compound  symmetry  case  theory  remark  result
Fe2K6O5  Cm  neutral missing oxygen atom (site 3 of 3), supercell size: 26 atoms  HLE16  -  net spin magnetic moment per cell 2.012 Bohr magnetons; maximum local spin moment 3.459 Bohr magnetons
MnCa2Br6  P-31m  neutral native calcium interstitial, supercell size: 27 atoms  r2SCAN+rVV10  -  net spin magnetic moment per cell 13 Bohr magnetons; maximum local spin moment 4.601 Bohr magnetons
rhombohedral lanthanum aluminate  -  nickel dopant on an aluminum site, x_Ni = 12.5%  DFT (PBEsol)  -  net spin magnetic moment per cell 1 Bohr magnetons; maximum local spin moment 0.768 Bohr magnetons
β-indium monoselenide  -  cadmium dopant on an indium site, substituted fraction x = 1/16  HSE06+D3(BJ)  doubtful  net spin magnetic moment per cell 0.500 Bohr magnetons; maximum local spin moment 0.072 Bohr magnetons
Cd5ZnSe5Te  Pmm2  Ga substituting for Cd (site 5 of 5), 1 in 10  r2SCAN+D3(BJ)-ATM  doubtful  net spin magnetic moment per cell 0.111 Bohr magnetons; maximum local spin moment 0.028 Bohr magnetons
chalcopyrite CuAlSe2  I-42d  Ta substituting for Cu, 1 in 8  PBEsol+SOC  doubtful: the moment doesn't fit the electron count, so bands are partly filled on this k-mesh  net spin magnetic moment per cell 3.856 Bohr magnetons; maximum local spin moment 1.711 Bohr magnetons; maximum absolute m_orb over all atomic sites 0.256 Bohr magnetons
MgAl10O16  R3m  H substituting for O (site 1 of 8), 1 in 16  DFT-LDA  -  net spin magnetic moment per cell 0.983 Bohr magnetons; maximum local spin moment 0.757 Bohr magnetons
MgO8Cl2  P21/c  nitrogen dopant on an oxygen site (site 4 of 4), substituted fraction x = 1/32  DFT (PBEsol)  -  net spin magnetic moment per cell 1 Bohr magnetons; maximum local spin moment 0.453 Bohr magnetons
Rb4CuSi2O7  P-1  neutral O vacancy (site 3 of 4), 28-atom cell  DFT (PBEsol)  -  net spin magnetic moment per cell 2 Bohr magnetons; maximum local spin moment 0.549 Bohr magnetons
BiNa2Cs  R-3m  neutral missing sodium atom, supercell size: 32 atoms  DFT (PBEsol)  doubtful: the moment doesn't fit the electron count, so bands are partly filled on this k-mesh  net spin magnetic moment per cell 0.559 Bohr magnetons; maximum local spin moment 0.104 Bohr magnetons
MnZnFe4O8  F-43m  neutral O vacancy (next to 3 Fe and 1 Mn), 28-atom cell  HISS  -  net spin magnetic moment per cell 18 Bohr magnetons; maximum local spin moment 4.284 Bohr magnetons
AlPtCoTi  R3m  palladium dopant on a platinum site, substituted fraction x = 1/8  MS0  -  net spin magnetic moment per cell 0.000 Bohr magnetons; maximum local spin moment 1.645 Bohr magnetons
PdV2  Fd-3m  cobalt dopant on a palladium site, substituted fraction x = 1/8  DFT (PBEsol)  doubtful  net spin magnetic moment per cell 1.538 Bohr magnetons
cubic Hf3N4  I-43d  Mn substituting for Hf, 1 in 12  r2SCAN+rVV10  doubtful: the moment doesn't fit the electron count, so bands are partly filled on this k-mesh  net spin magnetic moment per cell 3.913 Bohr magnetons; maximum local spin moment 3.494 Bohr magnetons
KCuTe  P63/mmc  Pb substituting for Cu, 1 in 8  DFT-LDA  doubtful: the moment doesn't fit the electron count, so bands are partly filled on this k-mesh  net spin magnetic moment per cell 0.667 Bohr magnetons; maximum local spin moment 0.414 Bohr magnetons
low-temperature orthorhombic NiLa2O4  -  scandium dopant on a lanthanum site, x_Sc = 12.5%  DFT (r2SCAN)  -  net spin magnetic moment per cell 6 Bohr magnetons; maximum local spin moment 1.624 Bohr magnetons